With r2SCAN+D3(BJ), we obtain for AsIn4PSb2 [I-4, tetragonal] (remark: doubtful: it includes the strain energy of another functional's geometry) a formation energy of -0.27 eV/atom.
Calculations on TaNiGa [F-43m] with GGA-PBEsol yield a lowest optical phonon at the zone centre (negative if imaginary) of 203.9 cm⁻¹.
With rev-vdW-DF2, we obtain for F6KTa [R-3, rhombohedral] (remark: doubtful) an electron effective mass of 7.29 m_e.
With r2SCAN meta-GGA, we obtain for Mo3TaTi2 [Cmm2, orthorhombic] a volume of 16.2 Å³/atom.
Calculations on Co5NbTi4 [P4/mmm, tetragonal] (at a pressure of 1.5 GPa) with r2SCAN meta-GGA yield a density of states within about 0.2 eV of the Fermi level of 0.577 states/eV per atom, a spin polarisation near the Fermi level of 62.87 % and a largest spin moment on one atom of 1.550 μB.
With B1WC, we obtain for CsF6Rb2Rh [Fm-3m, cubic] a volume of 20.5 Å³/atom.
With r2SCAN meta-GGA, we obtain for Ga2Li2Se3Te [C2, monoclinic] a hole mass (harmonic mean over directions) of 0.465 m_e.
With LDA (VWN), we obtain for HfAuMg2 [F-43m] a density of states within about 0.2 eV of the Fermi level of 0.463 states/eV per atom.
Calculations on ClO6PtRb [P312, trigonal] with r2SCAN meta-GGA (remark: doubtful) yield an electron effective mass of 1.62 m_e.
Calculations on CrGa2Se4 [P-3m1, trigonal] with r2SCAN+rVV10 (remark: without LO-TO splitting) yield a highest zone-center phonon of 274 cm-1.
With SCAN+rVV10, we obtain for CdMg3S3Te [R3m, rhombohedral] (+1% [11-20] uniaxial strain) an energy relative to the unstrained cell of 0.864 meV/atom and a uniaxial stress, positive in tension of 0.378 GPa.
With mBJ, we obtain for SiGe [P-6m2] (at 1.5 GPa) a calculated smallest direct gap of 1.221 eV.
With TM, we obtain for CdKLiSe2 [P3m1, trigonal] (remark: doubtful: the cell isn't fully relaxed) a volume of 25.6 Å³/atom.
Calculations on GeLi2PbSe4 [I-42m, tetragonal] with HSE06 hybrid DFT yield a formation energy of -0.82 eV/atom.
With GGA-PBEsol, we obtain for Mo3NbTaW [Pm, monoclinic] (remark: doubtful: it relaxed to a cell whose proportions differ from the given one's by over 8%) a lowest optical phonon at the zone centre (negative if imaginary) of 118.7 cm⁻¹, an electron-phonon coupling constant λ of 0.239 and an electrons' mean free path at 300 K of 19.12 nm.
With r2SCAN meta-GGA, we obtain for InLa2N [P63/mmc, hexagonal] a volume of 25.8 Å³/atom.